4H-SiC, silicon-site vanadium adjacent to hydrogen at an interstitial site, 4H polytype, charge +1, spin 1/2, on the quasi-cubic site of Si, about C1 symmetry, nucleus: V with 1 H at 1.85 Å, 4 C at 1.89 to 2.19 Å and 3 Si at 2.55 to 2.62 Å, part of the defect and with the most spin | DD-PBE0 on HSE06 geometries (remark: not checked against measurements) | C_Q(⁵¹V): -8.23 MHz
diamond cubic Si (Fd-3m), Au on Si's site next to interstitial vanadium (V, which isn't a vacancy), charge -1, spin 3/2, about C3v symmetry, nucleus: V with 9 Si at 2.49 to 2.72 Å and 1 Au at 2.61 Å, part of the defect and with the most spin | HSE06 (remark: not checked against measurements; sensitive to the k-mesh) | C_Q(⁵¹V): 1.01 MHz | quadrupole asymmetry parameter: 0.00
anatase TiO2, titanium-site vanadium, charge +2, spin 1/2, about C1 symmetry, nucleus: V with 6 O at 1.69 to 2.09 Å, part of the defect, 2.09 Å from the atom with the most spin | HSE06 (remark: not checked against measurements; a lower, rearranged state exists) | C_Q(⁵¹V): -3.50 MHz | quadrupole asymmetry parameter: 0.69